Relaxed structures from a DFT study of Cl on C's site next to P on Si's site in SiC (P63mc); 4H polytype, on the hexagonal site of C and the quasi-cubic site of Si

They can include metastable forms, forms that only their symmetry keeps from distorting, and reference structures, such as a clean host or a free molecule. Many lattices were held, and may come from another functional. Learned potentials proposed many of the starting structures, and made any amorphous part.

A supercell with the defect (79 C, 1 Cl, 1 P and 79 Si atoms, charge -1, net moment 1 μB), relaxed in HSE06:
160
Lattice="-6.1558 10.6622 0 7.6948 -2.6655 -10.0772 -12.3116 -5.3311 0" pbc="T T T"
Si -0.018 -5.321 -10.067
Si 1.527 -2.635 -10.074
Si 4.627 -2.635 -10.075
Si -6.186 -0.004 -10.063
Si -3.086 0.004 -10.067
Si -7.719 2.643 -10.061
Si -0.008 5.332 -10.062
Si 0.037 0.007 -10.05
Si 1.561 2.629 -10.048
Si -3.093 5.567 -9.994
Si -5.07 2.422 -9.888
P -0.883 2.287 -9.795
C -6.153 -5.33 -8.201
C -3.08 -5.331 -8.2
C -7.694 -2.668 -8.207
C -4.61 -2.663 -8.201
C -1.532 -2.662 -8.207
C 1.543 -2.664 -8.182
C 4.619 -2.66 -8.187
C -9.236 0.001 -8.188
C -6.164 -0.021 -8.176
C -3.075 0.003 -8.187
C 0.013 -0.034 -8.159
C 3.082 -0.002 -8.189
C -10.783 2.653 -8.208
C -7.723 2.671 -8.174
C -1.531 2.665 -8.153
C 1.579 2.674 -8.158
C -6.162 5.334 -8.184
C 0 5.326 -8.182
C -3.081 5.354 -8.164
C -4.625 2.671 -8.125
Si -4.617 -6.233 -7.578
Si -3.069 -3.551 -7.579
Si -6.158 -3.547 -7.577
Si -0.005 -3.55 -7.556
Si -7.7 -0.902 -7.554
Si -1.534 -0.9 -7.551
Si 4.622 -0.881 -7.552
Si -9.248 1.777 -7.553
Si -6.191 1.762 -7.561
Si -3.089 1.771 -7.554
Si 0.044 1.753 -7.563
Si -1.538 4.452 -7.555
Si -0.001 7.111 -7.556
Si -4.624 -0.895 -7.549
Si 1.55 -0.897 -7.541
Si 3.098 1.775 -7.548
Si -7.709 4.441 -7.545
Si 1.551 4.44 -7.544
Si -4.631 4.451 -7.542
Si -3.076 7.137 -7.532
C -7.687 -6.215 -5.673
C -9.231 -3.56 -5.655
C -6.191 -3.532 -5.708
C -3.045 -3.535 -5.71
C -10.776 -0.89 -5.653
C -7.705 -0.889 -5.66
C -4.622 -0.895 -5.67
C -1.538 -0.888 -5.657
C 1.546 -0.893 -5.651
C -12.318 1.771 -5.663
C -9.242 1.771 -5.659
C -6.171 1.771 -5.657
C -3.074 1.775 -5.666
C 0.012 1.766 -5.654
C -10.775 4.4 -5.709
C -7.707 4.446 -5.665
C -4.623 4.447 -5.656
C -1.542 4.435 -5.667
C -6.154 7.109 -5.661
C -3.075 7.11 -5.651
Si -4.617 -2.728 -5.051
Si -10.775 2.665 -5.05
Si -4.625 2.66 -5.051
Si -9.218 -5.337 -5.037
Si -6.098 -5.296 -5.048
Si -10.767 -2.672 -5.034
Si -7.694 -2.664 -5.048
Si -1.542 -2.666 -5.048
Si -9.233 0.002 -5.033
Si -6.154 -0.007 -5.045
Si -3.087 -0.012 -5.045
Si 0.004 -0.003 -5.035
Si -13.845 2.681 -5.038
Si -7.703 2.676 -5.041
Si -1.53 2.655 -5.044
Si -6.175 5.33 -5.039
Si -3.081 5.33 -5.036
Si -0.001 5.331 -5.038
Si -9.298 5.368 -5.047
Si -4.618 7.995 -5.034
C -4.622 -2.59 -3.153
C -12.312 0.001 -3.15
C -3.074 0.005 -3.152
C -13.857 2.658 -3.151
C -10.774 2.673 -3.151
C -4.614 2.661 -3.162
C -1.534 2.666 -3.154
C -3.078 5.326 -3.151
Si -10.781 6.223 -3.231
C -4.624 7.989 -3.15
C -9.244 -5.335 -3.149
C -10.769 -2.669 -3.146
C -7.691 -2.665 -3.149
C -9.235 0.001 -3.144
C -6.16 0.005 -3.15
C -0.004 -0.009 -3.146
C -7.699 2.666 -3.146
C -12.383 5.295 -3.149
C -9.181 5.298 -3.149
C -6.155 5.33 -3.146
C -7.705 7.988 -3.145
Si -10.777 -4.449 -2.519
Si -7.704 -4.447 -2.523
Si -12.306 -1.775 -2.523
Si -9.231 -1.776 -2.52
Si -6.154 -1.764 -2.524
Si -3.087 -1.767 -2.528
Si -13.852 0.887 -2.521
Si -10.769 0.896 -2.523
Si -7.692 0.895 -2.522
Si -4.618 0.886 -2.528
Si -1.537 0.89 -2.529
Si -6.151 3.548 -2.529
Si -3.076 3.549 -2.527
Si -15.396 3.551 -2.523
Si -12.324 3.554 -2.526
Si -9.229 3.563 -2.526
Si -7.701 6.207 -2.524
Si -4.617 6.214 -2.518
Si -6.162 8.874 -2.523
C -10.791 -4.45 -0.625
C -12.305 -1.771 -0.63
C -9.237 -1.77 -0.625
C -6.179 -1.749 -0.615
C -13.851 0.882 -0.626
C -10.764 0.903 -0.628
C -7.686 0.896 -0.627
C -4.612 0.888 -0.626
C -1.535 0.894 -0.631
C -15.415 3.542 -0.634
C -12.317 3.51 -0.636
C -9.23 3.537 -0.619
C -6.123 3.535 -0.641
C -3.069 3.549 -0.631
Cl -10.801 6.236 -0.61
C -7.675 6.226 -0.616
C -4.608 6.208 -0.626
C -13.913 6.254 -0.634
C -9.226 8.908 -0.616
C -6.169 8.866 -0.627
Si -13.842 -2.66 -0.008
Si -10.776 -2.671 -0.006
Si -12.308 0.006 -0.007
Si -9.227 0.01 -0.009
Si -4.601 2.662 -0.006
Si -3.076 5.326 -0.011
Si -4.627 7.979 -0.004
Si -6.164 10.651 -0.01
